- 2H-aluminum nitride, Hf$_{\mathrm{Al}}$-Y$_{\mathrm{Al}}$ complex, charge 0, spin 1/2, about C1 symmetry, nucleus: Al with 4 N at 1.86 to 1.90 Å, 3.14 Å from the atom with the most spin: HSE (remark: the isotropic part lacks core polarization) isotropic ²⁷Al HFCC 14.9 MHz, ²⁷Al anisotropic hyperfine constant b (A∥ = a + 2b) 0.84 MHz
- α-aluminum oxide (space group R$\bar{3}$c, No. 167), Co$_{\mathrm{i}}$ center, charge +2, spin 3/2, about Ci symmetry, nucleus: Al with 6 O at 1.81 to 2.08 Å, 2.84 Å from the atom with the most spin, mean of 2 alike: PBEsol on HSE06 geometries (remark: the isotropic part lacks core polarization) isotropic ²⁷Al HFCC 1.45 MHz, ²⁷Al anisotropic hyperfine constant b (A∥ = a + 2b) 0.85 MHz
- sinoite (disilicon dinitride oxide), Al$_{\mathrm{Si}}$-O$_{\mathrm{N}}$ complex, charge -1, spin 1/2, about C1 symmetry, nucleus: Al with 2 O at 1.71 to 1.74 Å and 2 N at 1.83 to 1.84 Å, part of the defect, 3.65 Å from the atom with the most spin: r2SCAN on HSE06 geometries (remark: this charge is never the stable one; the isotropic part lacks core polarization) isotropic ²⁷Al HFCC -0.08 MHz, ²⁷Al anisotropic hyperfine constant b (A∥ = a + 2b) 0.24 MHz
- HZO (space group Pc, No. 7), Al$_{\mathrm{Zr}}$-W$_{\mathrm{Hf}}$ complex, polar orthorhombic phase, Hf and Zr in alternate (001) planes, charge +2, spin 1/2, about C1 symmetry, nucleus: Al with 6 O at 1.92 to 1.99 Å, part of the defect, 1.93 Å from the atom with the most spin: HSE (remark: the isotropic part lacks core polarization) isotropic ²⁷Al HFCC -27.3 MHz, ²⁷Al anisotropic hyperfine constant b (A∥ = a + 2b) 0.97 MHz